According to rev-vdW-DF2, the band of the Si-O stretch of OH bonded to Ru and Si (one mode per cell) at the reacting site after the step O-Ru(C5H5)* + H2O → O-Ru(OH)* + CpH (earlier: RuCp2 binds at O-H and loses Cp as CpH) on OH-terminated α-cristobalite SiO2(101) with 4.9 single Si-OH groups per nm² (1.6 nm² cell) (remark: the product may have lower forms) has an average bond length for the stretching mode of 1.683 Å. According to rev-vdW-DF2, the band of the C-O stretch of CO bonded to Ru (mixed with the C-O stretch of CO bonded to W; one mode per cell) at the reacting site before the step W(CO)5* → W(CO)4* + CO* (earlier: W(CO)6 dissociates at its bond to CO) on bare Ru(0001) (1.0 nm² cell) has an average bond length for the stretching mode of 1.161 Å.